First-principles data

triclinic Na8Mo2N4SO3 in P1 by PET-MAD-S 1.6 (machine-learned potential) (remark: doubtful: the cell and its end members may not have kept one structure) -> mixing energy relative to Na4MoN2O2 and Na4MoN2S2 in the P-1 structure 17.84 meV/atom